Relaxed structures from a DFT study of Zn on Al's site next to a vacancy of Al in Al2O3 (R-3c)

They can include metastable forms and reference structures, such as a clean host or a free molecule. Learned potentials proposed many of the starting structures, and made any amorphous part.

A periodic cell (Al74O114Zn, charge -2, net moment 2 μB), relaxed in DD-r2SCAN (32.2% exact exchange):
189
Lattice="4.7188 10.8976 -4.2966 7.0782 -9.5354 -4.2966 -11.797 -1.3622 -4.2966" pbc="T T T"
O -0.72 -1.478 -11.821
O 1.637 0.108 -11.83
O -0.912 1.364 -11.836
Al 0.004 0.011 -10.977
Al 0.007 -2.723 -10.504
Al -2.337 1.373 -10.486
Al 2.347 1.373 -10.496
O -1.634 -5.333 -9.661
O -3.81 -4.073 -9.66
O 0.912 -4.088 -9.668
O -1.635 -2.836 -9.67
O 3.085 -2.833 -9.672
O 0.733 -1.266 -9.681
O 5.448 -1.256 -9.67
O -3.987 -1.25 -9.666
O -1.448 -0.035 -9.719
O 3.282 0.001 -9.681
O 0.725 1.24 -9.693
O 5.45 1.248 -9.67
O -3.984 1.252 -9.667
O -1.641 2.845 -9.684
O 3.124 2.844 -9.723
O -3.816 4.088 -9.672
O 0.929 4.086 -9.684
O -1.666 5.369 -9.715
Al 0.006 -5.451 -8.832
Al -4.728 -5.437 -8.818
Al 2.363 -1.357 -8.834
Al 7.074 -1.357 -8.824
Al -2.348 -1.349 -8.824
Al -4.705 2.718 -8.82
Al 4.72 2.725 -8.838
Al -2.366 6.81 -8.837
Al 0.013 2.719 -8.624
Al -4.718 -8.164 -8.358
Al -2.357 -4.084 -8.352
Al 2.37 -4.09 -8.358
Al 0.015 -0.002 -8.375
Al 4.715 0.009 -8.352
Al 9.439 0.005 -8.35
Al -2.357 4.082 -8.376
Al 2.365 4.079 -8.373
Al -4.727 8.171 -8.356
Al -4.694 -0.003 -8.331
O -0.738 1.389 -7.624
O 1.545 2.721 -7.622
O 4.026 3.997 -7.554
O -0.765 4.054 -7.634
O -0.915 -9.54 -7.531
O -3.078 -8.283 -7.538
O -5.445 -6.695 -7.526
O -0.723 -6.696 -7.532
O -3.272 -5.442 -7.522
O 1.446 -5.448 -7.519
O -5.444 -4.194 -7.526
O -0.719 -4.199 -7.522
O 3.997 -4.189 -7.519
O -3.075 -2.619 -7.518
O 1.638 -2.625 -7.522
O 6.347 -2.593 -7.506
O -5.592 -1.386 -7.518
O -0.905 -1.382 -7.535
O 3.815 -1.372 -7.541
O 8.52 -1.351 -7.516
O -3.06 -0.103 -7.509
O 1.654 -0.125 -7.548
O 6.358 -0.103 -7.517
O -5.423 1.478 -7.516
O 4.015 1.482 -7.537
O 8.713 1.476 -7.525
O -3.269 2.731 -7.517
O 6.178 2.728 -7.521
O -5.438 3.977 -7.518
O 8.715 3.98 -7.526
O -7.795 5.558 -7.516
O -3.092 5.568 -7.53
O 1.632 5.557 -7.52
O -5.63 6.803 -7.517
O -0.924 6.818 -7.523
O -3.087 8.068 -7.525
Al -0.058 5.373 -6.753
Al -7.072 -6.815 -6.679
Al -2.369 -6.814 -6.681
Al 2.355 -6.81 -6.675
Al -4.707 -2.736 -6.683
Al -0.002 -2.726 -6.685
Al 4.702 -2.716 -6.677
Al 9.442 -2.703 -6.673
Al -7.046 1.372 -6.666
Al -2.199 1.449 -6.661
Al 2.327 1.438 -6.691
Al 7.086 1.372 -6.671
Al -4.715 5.441 -6.681
Al 4.72 5.442 -6.685
Al -2.364 9.538 -6.684
Al 2.36 -9.531 -6.207
Al -4.723 -5.474 -6.192
Al -0.002 -5.453 -6.212
Al 4.705 -5.443 -6.22
Al -7.056 -1.355 -6.21
Al -2.362 -1.339 -6.217
Al 2.345 -1.341 -6.225
Al 7.072 -1.347 -6.193
Al -9.463 2.746 -6.196
Al -4.677 2.702 -6.2
Al 4.722 2.725 -6.223
Al -2.355 6.806 -6.211
Al 2.348 6.792 -6.213
Al 7.077 6.803 -6.212
O 3.082 -8.065 -5.362
O 0.922 -6.809 -5.376
O 5.629 -6.805 -5.376
O 3.078 -5.551 -5.363
O -1.631 -5.55 -5.379
O -8.724 -3.977 -5.376
O -4.005 -3.985 -5.371
O 0.72 -3.99 -5.369
O 5.435 -3.967 -5.374
O -6.168 -2.724 -5.37
O -1.457 -2.735 -5.376
O 3.263 -2.717 -5.375
O -8.719 -1.471 -5.386
O -3.993 -1.486 -5.36
O 0.709 -1.503 -5.37
O 5.432 -1.46 -5.369
O -1.635 0.088 -5.356
O 3.086 0.101 -5.437
O 0.925 1.197 -5.425
O -8.527 1.366 -5.385
O 5.647 1.368 -5.376
O -6.344 2.615 -5.37
O 3.101 2.674 -5.44
O -4.003 4.205 -5.368
O 5.454 4.199 -5.372
O 0.821 4.372 -5.351
O -1.438 5.449 -5.372
O 3.282 5.45 -5.363
O 0.725 6.675 -5.361
O 5.441 6.701 -5.37
O 3.068 8.269 -5.363
O 0.908 9.529 -5.37
O 7.787 -5.541 -5.349
O -6.346 0.108 -5.337
O -3.842 1.337 -5.348
O -1.735 2.585 -5.311
Al -2.336 4.055 -4.572
Al 4.719 -8.169 -4.528
Al -2.369 -4.094 -4.537
Al 2.358 -4.082 -4.535
Al -0.045 -0.057 -4.493
Al -9.436 0.001 -4.537
Al -4.711 -0.007 -4.526
Al 4.695 0.03 -4.543
Al 2.444 4.046 -4.499
Al 4.709 8.166 -4.528
Al 2.363 -6.809 -4.057
Al -4.726 -2.729 -4.06
Al -0.011 -2.744 -4.063
Al 4.714 -2.712 -4.059
Al -7.074 1.358 -4.054
Al -2.373 1.39 -4.08
Al 4.738 5.453 -4.061
Al -0.014 5.486 -4.009
Zn 2.376 1.353 -3.87
O 1.638 -5.342 -3.221
O -0.92 -4.096 -3.22
O 3.8 -4.085 -3.231
O 1.627 -2.856 -3.219
O -3.097 -2.847 -3.215
O -5.442 -1.258 -3.217
O -0.77 -1.297 -3.216
O 3.985 -1.247 -3.227
O 1.35 -0.124 -3.186
O -3.279 0 -3.21
O -0.729 1.236 -3.212
O 4.148 1.245 -3.182
O -5.451 1.252 -3.2
O -3.099 2.843 -3.182
O 1.573 2.974 -3.214
O -0.916 4.105 -3.223
O 3.824 4.091 -3.215
O 1.643 5.391 -3.2
Al -2.38 -1.373 -2.383
Al 2.351 -1.382 -2.382
Al -0.022 2.728 -2.399
Al -0.008 -0.015 -1.899
O -1.643 -0.118 -1.068
O 0.728 1.478 -1.09
O 0.901 -1.379 -1.049

A periodic cell (Al74O114Zn, charge -3, net moment 1 μB), relaxed in DD-r2SCAN (32.2% exact exchange):
189
Lattice="4.7188 10.8976 -4.2966 7.0782 -9.5354 -4.2966 -11.797 -1.3622 -4.2966" pbc="T T T"
O -0.735 -1.475 -11.817
O 1.638 0.11 -11.811
O -0.899 1.356 -11.829
Al -0.003 -0.001 -10.974
Al -0.022 -2.725 -10.481
Al -2.36 1.365 -10.529
Al 2.366 1.366 -10.509
O -3.959 -1.333 -9.78
O -3.945 1.32 -9.787
O -1.635 -5.343 -9.67
O -3.808 -4.113 -9.681
O 0.904 -4.08 -9.653
O -1.649 -2.834 -9.669
O 3.071 -2.825 -9.667
O 0.721 -1.252 -9.67
O -1.451 0.005 -9.657
O 3.256 -0.002 -9.672
O 0.728 1.254 -9.678
O -1.613 2.846 -9.702
O 3.088 2.844 -9.68
O -3.802 4.078 -9.672
O 0.924 4.085 -9.681
O -1.635 5.344 -9.678
O 5.406 -1.278 -9.623
O 5.412 1.244 -9.642
Al -4.719 -5.454 -8.836
Al -0.005 -5.464 -8.809
Al 2.356 -1.352 -8.82
Al 7.064 -1.352 -8.828
Al -2.5 -1.3 -8.821
Al -4.695 2.567 -8.827
Al -0.001 2.726 -8.845
Al 4.732 2.727 -8.825
Al -2.344 6.809 -8.811
Al -4.714 -8.184 -8.371
Al -2.354 -4.071 -8.375
Al -0.026 -0.013 -8.357
Al -2.377 4.081 -8.38
Al 2.363 4.087 -8.37
Al -4.722 8.175 -8.351
Al 2.365 -4.081 -8.347
Al 4.733 0.017 -8.329
Al 9.389 0.005 -8.31
O 8.533 -1.415 -7.553
O 3.95 1.488 -7.56
O -3.266 2.736 -7.564
O -0.712 4 -7.562
O 8.746 4.004 -7.572
O -0.894 -9.543 -7.541
O -3.074 -8.281 -7.523
O -5.432 -6.703 -7.53
O -0.707 -6.708 -7.52
O -3.264 -5.451 -7.53
O 1.438 -5.416 -7.498
O -5.44 -4.208 -7.522
O -0.727 -4.196 -7.514
O 4.001 -4.145 -7.52
O -3.08 -2.634 -7.539
O 1.641 -2.607 -7.514
O 6.353 -2.628 -7.514
O -0.904 -1.385 -7.531
O 3.796 -1.345 -7.503
O 1.622 -0.108 -7.521
O 6.355 -0.127 -7.52
O -0.71 1.485 -7.545
O 8.727 1.486 -7.529
O 1.447 2.733 -7.531
O 6.151 2.731 -7.529
O -5.444 3.994 -7.503
O 3.983 3.991 -7.516
O -7.794 5.549 -7.515
O -3.083 5.561 -7.518
O 1.634 5.559 -7.526
O -5.64 6.817 -7.512
O -0.915 6.827 -7.522
O -3.101 8.055 -7.505
O 1.621 -8.22 -7.396
O -5.631 -1.362 -7.404
O -3.081 -0.123 -7.427
O -5.467 1.48 -7.443
Al -7.079 -6.813 -6.692
Al -2.335 -6.812 -6.703
Al 2.35 -6.793 -6.661
Al -4.695 -2.764 -6.685
Al 0.009 -2.724 -6.686
Al 4.721 -2.705 -6.674
Al 9.438 -2.729 -6.682
Al -7.127 1.365 -6.695
Al -2.33 1.398 -6.66
Al 2.358 1.363 -6.685
Al 4.728 5.442 -6.674
Al -4.723 5.458 -6.677
Al -0.017 5.464 -6.703
Al -2.369 9.521 -6.659
Al -4.717 0.013 -6.477
Al 7.075 1.361 -6.481
Al 2.274 -9.541 -6.288
Al -4.713 -5.456 -6.211
Al 0.001 -5.449 -6.203
Al 4.705 -5.44 -6.214
Al -7.103 -1.397 -6.2
Al -2.304 -1.365 -6.216
Al 7.084 -1.366 -6.225
Al 2.366 -1.344 -6.187
Al -9.441 2.722 -6.209
Al 0.009 2.74 -6.227
Al 4.715 2.722 -6.225
Al -4.742 2.77 -6.22
Al -2.361 6.813 -6.2
Al 2.352 6.771 -6.209
Al 7.088 6.792 -6.188
O -3.852 1.356 -5.558
O -3.988 -1.462 -5.465
O -6.354 0.115 -5.49
O 5.546 1.371 -5.481
O -1.616 2.694 -5.464
O 3.094 -8.073 -5.388
O 5.64 -6.82 -5.389
O -1.64 -5.551 -5.372
O 7.801 -5.564 -5.378
O -8.715 -3.983 -5.357
O -3.996 -3.982 -5.383
O 0.727 -3.973 -5.362
O 5.439 -3.976 -5.369
O -1.436 -2.74 -5.369
O 3.272 -2.716 -5.357
O -8.722 -1.48 -5.36
O 0.73 -1.474 -5.359
O -1.569 0.075 -5.425
O 3.093 0.116 -5.37
O -8.527 1.365 -5.388
O 0.92 1.369 -5.382
O 3.068 2.628 -5.386
O -4 4.22 -5.37
O 0.73 4.208 -5.385
O 5.442 4.191 -5.354
O 3.275 5.441 -5.37
O -1.448 5.452 -5.374
O 0.714 6.697 -5.382
O 5.443 6.701 -5.363
O 3.093 8.236 -5.359
O 0.906 -6.773 -5.326
O 3.078 -5.541 -5.348
O -6.173 -2.731 -5.339
O 5.452 -1.468 -5.346
O -6.358 2.632 -5.347
O 0.924 9.512 -5.337
Al 4.704 -8.184 -4.543
Al -2.378 -4.079 -4.538
Al 2.364 -4.087 -4.517
Al -9.408 0.017 -4.53
Al -0.022 0.023 -4.528
Al 4.839 0.094 -4.523
Al -2.357 4.067 -4.539
Al 2.358 4.079 -4.536
Al 4.719 8.167 -4.514
Al 0.006 -2.727 -4.062
Al 4.718 -2.7 -4.058
Al -4.747 -2.582 -4.068
Al -6.916 1.301 -4.074
Al 2.367 1.34 -4.08
Al -0.005 5.449 -4.07
Al 4.745 5.437 -4.058
Al 2.361 -6.829 -4.043
Zn -2.469 1.35 -4.037
O 1.643 -5.337 -3.204
O -0.914 -4.094 -3.218
O 3.812 -4.075 -3.218
O -3.083 -2.831 -3.24
O 1.637 -2.845 -3.212
O -0.714 -1.283 -3.204
O 3.999 -1.26 -3.199
O 1.472 -0.026 -3.224
O -0.627 1.227 -3.196
O 3.979 1.251 -3.246
O 1.644 2.832 -3.232
O -3.135 2.963 -3.199
O -0.907 4.087 -3.232
O 3.796 4.098 -3.227
O 1.634 5.332 -3.229
O -5.471 -1.313 -3.092
O -3.231 -0.108 -3.048
Al 2.364 -1.377 -2.385
Al -0.001 2.713 -2.404
Al -2.303 -1.478 -2.299
Al 0.019 0.01 -1.923
O 0.91 -1.367 -1.066
O -1.636 -0.124 -1.094
O 0.747 1.469 -1.057

A periodic cell (Al74O114Zn, charge -1, net moment 3 μB), relaxed in r2SCAN:
189
Lattice="4.7594 10.9914 -4.332 7.1392 -9.6175 -4.332 -11.8986 -1.3739 -4.332" pbc="T T T"
O -0.741 -1.495 -11.908
O 1.609 0.084 -11.913
O -0.93 1.365 -11.9
Al -0.011 -0.02 -11.062
Al -0.002 -2.767 -10.597
Al -2.383 1.373 -10.579
Al 2.375 1.355 -10.583
O 5.484 -1.264 -9.751
O -4.026 1.262 -9.751
O 5.487 1.264 -9.757
O 3.111 2.863 -9.765
O -3.829 4.121 -9.757
O 0.919 4.123 -9.751
O -1.561 -5.191 -9.726
O -3.84 -4.118 -9.743
O 0.938 -4.114 -9.742
O -1.644 -2.864 -9.745
O 3.113 -2.859 -9.746
O -4.027 -1.263 -9.748
O 0.72 -1.274 -9.741
O -1.463 -0.007 -9.743
O 3.292 -0.015 -9.725
O 0.724 1.257 -9.746
O -1.647 2.856 -9.745
O -1.654 5.387 -9.742
Al 0.052 -5.525 -8.898
Al -4.776 -5.447 -8.885
Al -2.392 -1.364 -8.89
Al 2.374 -1.381 -8.901
Al 7.135 -1.375 -8.908
Al -4.763 2.748 -8.912
Al 0.002 2.747 -8.898
Al 4.761 2.749 -8.912
Al -2.383 6.873 -8.906
Al -4.765 -8.264 -8.386
Al -2.38 -4.099 -8.385
Al 2.391 -4.119 -8.427
Al -4.77 0.014 -8.414
Al 0.002 0.001 -8.416
Al 4.754 0.001 -8.423
Al 9.512 -0.012 -8.417
Al -2.378 4.122 -8.42
Al 2.382 4.128 -8.423
Al -4.767 8.236 -8.423
O -3.115 -8.353 -7.584
O -5.496 -6.758 -7.555
O -0.784 -6.632 -7.576
O -3.315 -5.494 -7.6
O 1.469 -5.49 -7.581
O -5.499 -4.227 -7.577
O -0.726 -4.184 -7.552
O 4.036 -4.231 -7.582
O -3.115 -2.626 -7.571
O 1.657 -2.635 -7.578
O 6.398 -2.631 -7.591
O -5.674 -1.384 -7.6
O -0.926 -1.365 -7.575
O 3.839 -1.376 -7.578
O 8.592 -1.38 -7.579
O -3.11 -0.107 -7.577
O 1.652 -0.113 -7.582
O 6.408 -0.108 -7.585
O -5.481 1.498 -7.597
O -0.729 1.486 -7.585
O 4.031 1.486 -7.591
O 8.79 1.48 -7.575
O -3.289 2.748 -7.585
O 1.459 2.748 -7.596
O 6.22 2.745 -7.595
O -5.459 4.033 -7.618
O -0.727 4.012 -7.586
O 4.033 4.011 -7.598
O 8.793 4.01 -7.576
O -7.868 5.609 -7.587
O -3.105 5.604 -7.581
O 1.647 5.609 -7.586
O -5.683 6.866 -7.581
O -0.923 6.869 -7.588
O -3.114 8.115 -7.578
O -1.008 -9.731 -7.546
Al 9.486 -2.836 -6.781
Al -7.147 -6.868 -6.733
Al -2.39 -6.865 -6.747
Al 2.396 -6.857 -6.733
Al -4.771 -2.737 -6.731
Al 0.007 -2.728 -6.729
Al 4.762 -2.742 -6.742
Al -2.374 1.38 -6.734
Al 2.384 1.385 -6.739
Al 7.133 1.376 -6.739
Al -7.204 1.452 -6.728
Al -4.755 5.491 -6.745
Al 0.007 5.49 -6.738
Al 4.751 5.493 -6.741
Al -2.382 9.599 -6.735
Al 2.394 -9.613 -6.257
Al -0.019 -5.475 -6.254
Al 4.779 -5.491 -6.268
Al -7.151 -1.358 -6.274
Al 2.384 -1.371 -6.258
Al 7.147 -1.375 -6.263
Al -4.76 2.744 -6.278
Al -2.379 6.864 -6.261
Al 7.137 6.867 -6.26
Al -4.77 -5.497 -6.245
Al -2.383 -1.366 -6.242
Al 0.019 2.756 -6.243
Al 4.746 2.758 -6.249
Al 2.379 6.85 -6.244
O -6.373 0.089 -5.488
O -6.395 2.7 -5.491
O 5.522 4.244 -5.468
O 3.129 -8.128 -5.396
O 0.922 -6.866 -5.429
O 5.689 -6.855 -5.406
O -1.665 -5.593 -5.401
O 3.12 -5.604 -5.418
O 7.673 -5.618 -5.395
O -8.792 -4.021 -5.415
O -4.033 -4.008 -5.421
O 0.732 -4.005 -5.409
O 5.481 -4 -5.411
O -6.224 -2.745 -5.42
O -1.461 -2.737 -5.404
O 3.3 -2.748 -5.415
O -8.799 -1.512 -5.418
O -4.033 -1.481 -5.411
O 0.732 -1.486 -5.416
O 5.491 -1.483 -5.418
O -1.645 0.112 -5.412
O 3.117 0.1 -5.424
O -8.589 1.275 -5.443
O 0.918 1.348 -5.447
O -3.825 1.379 -5.417
O 5.687 1.378 -5.426
O -1.641 2.634 -5.414
O 3.108 2.628 -5.429
O -4.02 4.232 -5.42
O 0.729 4.234 -5.416
O -1.465 5.494 -5.42
O 3.307 5.498 -5.424
O 0.708 6.779 -5.449
O 5.492 6.768 -5.426
O 3.102 8.353 -5.415
O 0.922 9.619 -5.412
Al 4.762 -8.256 -4.556
Al -2.385 -4.113 -4.562
Al 2.38 -4.124 -4.575
Al -9.527 -0.027 -4.563
Al -4.772 0.02 -4.577
Al 0.007 0.003 -4.57
Al 4.766 0.009 -4.578
Al -2.374 4.114 -4.578
Al 4.753 8.239 -4.577
Al 2.395 4.12 -4.387
Al 2.382 -6.871 -4.089
Al -4.764 -2.74 -4.088
Al 0.001 -2.748 -4.085
Al 4.747 -2.739 -4.093
Al -2.37 1.37 -4.081
Al 2.4 1.359 -4.108
Al -0.01 5.493 -4.112
Al 4.771 5.499 -4.111
Zn -7.141 1.358 -3.993
O 3.93 4.126 -3.359
O 1.652 -5.381 -3.262
O -0.922 -4.118 -3.251
O 3.839 -4.121 -3.251
O -3.111 -2.859 -3.253
O 1.654 -2.86 -3.251
O -5.495 -1.26 -3.251
O 4.027 -1.266 -3.252
O 1.46 -0.016 -3.258
O 4.041 1.253 -3.267
O 1.638 2.776 -3.325
O -0.918 4.119 -3.251
O 1.598 5.446 -3.339
O -0.725 -1.266 -3.246
O -3.274 -0.016 -3.248
O -5.375 1.256 -3.217
O -0.72 1.263 -3.243
O -3.092 2.863 -3.244
Al -2.373 -1.383 -2.406
Al 2.378 -1.377 -2.407
Al 0.099 2.761 -2.442
Al 0.002 0.007 -1.926
O 0.913 -1.381 -1.086
O -1.646 -0.112 -1.074
O 0.728 1.483 -1.074

A periodic cell (Al74O114Zn, charge -2, net moment 2 μB), relaxed in r2SCAN:
189
Lattice="4.7594 10.9914 -4.332 7.1392 -9.6175 -4.332 -11.8986 -1.3739 -4.332" pbc="T T T"
O -0.727 -1.488 -11.915
O 1.651 0.109 -11.925
O -0.92 1.375 -11.93
Al 0.005 0.012 -11.07
Al 0.007 -2.747 -10.59
Al -2.36 1.384 -10.574
Al 2.367 1.384 -10.582
O 3.113 -2.858 -9.753
O 0.74 -1.276 -9.758
O -1.46 -0.029 -9.788
O 3.307 0.002 -9.759
O 0.73 1.252 -9.768
O -1.654 2.863 -9.76
O 3.147 2.869 -9.801
O -3.847 4.121 -9.752
O 0.937 4.123 -9.766
O -1.68 5.412 -9.797
O -1.646 -5.379 -9.741
O -3.84 -4.108 -9.735
O 0.92 -4.123 -9.747
O -1.646 -2.859 -9.747
O -4.023 -1.26 -9.742
O 5.49 -1.261 -9.747
O -4.02 1.262 -9.745
O 5.494 1.261 -9.749
Al -4.764 -5.486 -8.894
Al 0.004 -5.499 -8.907
Al -2.369 -1.364 -8.898
Al 2.387 -1.37 -8.91
Al 7.13 -1.366 -8.894
Al -4.751 2.744 -8.898
Al 4.758 2.747 -8.91
Al -2.381 6.864 -8.907
Al 0.008 2.75 -8.711
Al -4.758 -8.236 -8.428
Al -2.377 -4.12 -8.418
Al 2.386 -4.124 -8.426
Al -4.736 0.001 -8.401
Al 0.021 -0.009 -8.441
Al 4.751 0.013 -8.415
Al 9.52 0.004 -8.418
Al -2.378 4.119 -8.441
Al 2.389 4.126 -8.443
Al -4.765 8.241 -8.422
O -0.737 1.402 -7.673
O 1.557 2.744 -7.699
O -0.774 4.079 -7.702
O -0.922 -9.623 -7.592
O -3.105 -8.356 -7.599
O -5.491 -6.755 -7.588
O -0.729 -6.755 -7.592
O -3.299 -5.489 -7.584
O 1.458 -5.496 -7.582
O -5.488 -4.23 -7.586
O -0.725 -4.234 -7.583
O 4.026 -4.227 -7.578
O -3.102 -2.639 -7.578
O 1.652 -2.647 -7.585
O 6.408 -2.625 -7.571
O -5.648 -1.39 -7.578
O -0.912 -1.392 -7.594
O 3.848 -1.386 -7.601
O 8.596 -1.358 -7.569
O -3.086 -0.102 -7.57
O 1.666 -0.127 -7.603
O 6.41 -0.105 -7.576
O -5.475 1.488 -7.577
O 4.04 1.496 -7.596
O 8.789 1.488 -7.584
O 6.23 2.75 -7.583
O -3.298 2.75 -7.579
O -5.488 4.01 -7.581
O 4.06 4.033 -7.618
O 8.79 4.013 -7.587
O -7.863 5.608 -7.578
O -3.122 5.613 -7.594
O 1.652 5.606 -7.582
O -5.679 6.863 -7.578
O -0.926 6.86 -7.578
O -3.111 8.135 -7.586
Al -0.034 5.371 -6.77
Al -7.132 -6.874 -6.736
Al -2.39 -6.872 -6.741
Al 2.374 -6.869 -6.731
Al -4.748 -2.757 -6.735
Al 0 -2.75 -6.739
Al 4.752 -2.744 -6.736
Al 9.524 -2.728 -6.73
Al -7.122 1.386 -6.732
Al -2.235 1.444 -6.725
Al 2.316 1.449 -6.725
Al 7.146 1.382 -6.728
Al -4.755 5.49 -6.74
Al 4.759 5.493 -6.742
Al -2.385 9.618 -6.738
Al 2.379 -9.615 -6.254
Al -0.001 -5.499 -6.261
Al 4.75 -5.493 -6.262
Al -7.124 -1.369 -6.255
Al -2.379 -1.352 -6.261
Al 2.368 -1.359 -6.275
Al -4.725 2.731 -6.253
Al 4.758 2.746 -6.274
Al -9.539 2.769 -6.26
Al -2.365 6.863 -6.263
Al 2.363 6.851 -6.258
Al 7.138 6.861 -6.26
Al -4.762 -5.518 -6.241
Al 7.137 -1.365 -6.245
O 3.151 0.085 -5.488
O 3.125 2.699 -5.493
O 3.108 -8.135 -5.406
O 0.929 -6.869 -5.421
O 5.678 -6.866 -5.416
O -1.644 -5.596 -5.425
O 3.105 -5.601 -5.407
O 7.857 -5.592 -5.395
O -8.796 -4.012 -5.418
O -4.036 -4.017 -5.414
O 0.727 -4.023 -5.415
O 5.483 -4.004 -5.414
O -1.467 -2.754 -5.42
O -6.218 -2.748 -5.411
O 3.295 -2.744 -5.42
O -8.792 -1.486 -5.425
O -4.026 -1.495 -5.405
O 0.721 -1.516 -5.416
O 5.487 -1.478 -5.411
O -6.4 0.11 -5.389
O -1.643 0.1 -5.405
O 0.954 1.247 -5.438
O -8.598 1.377 -5.428
O -3.864 1.356 -5.396
O 5.696 1.38 -5.417
O -6.401 2.637 -5.416
O -1.776 2.617 -5.361
O -4.037 4.24 -5.411
O 5.499 4.233 -5.419
O 0.794 4.401 -5.381
O -1.461 5.5 -5.412
O 3.314 5.502 -5.41
O 0.732 6.776 -5.406
O 5.49 6.758 -5.414
O 3.098 8.345 -5.408
O 0.917 9.617 -5.41
Al 4.76 -8.241 -4.568
Al -2.386 -4.125 -4.573
Al 2.378 -4.118 -4.574
Al -9.519 0.001 -4.58
Al -4.753 -0.009 -4.564
Al -0.012 -0.024 -4.558
Al 4.751 0.023 -4.574
Al -2.361 4.116 -4.59
Al 2.403 4.088 -4.579
Al 4.751 8.235 -4.569
Al 2.382 -6.868 -4.088
Al -4.767 -2.764 -4.081
Al -0.009 -2.755 -4.092
Al 4.757 -2.74 -4.09
Al -7.136 1.37 -4.089
Al -2.388 1.39 -4.093
Al 0.005 5.513 -4.068
Al 4.764 5.491 -4.094
Zn 2.382 1.357 -3.979
O 3.833 -4.122 -3.257
O 3.845 4.123 -3.25
O 1.652 -5.387 -3.248
O -0.925 -4.124 -3.249
O -3.119 -2.867 -3.245
O 1.645 -2.878 -3.246
O -5.488 -1.27 -3.242
O -0.77 -1.295 -3.246
O 4.026 -1.262 -3.249
O 1.374 -0.12 -3.21
O -3.307 -0.001 -3.237
O -5.495 1.261 -3.232
O -0.735 1.254 -3.24
O 4.152 1.253 -3.215
O -3.126 2.863 -3.209
O 1.596 2.983 -3.234
O -0.935 4.138 -3.242
O 1.656 5.437 -3.217
Al -2.394 -1.385 -2.404
Al 2.377 -1.394 -2.401
Al -0.017 2.754 -2.425
Al -0.007 -0.015 -1.921
O 0.911 -1.39 -1.059
O -1.656 -0.117 -1.078
O 0.732 1.488 -1.097
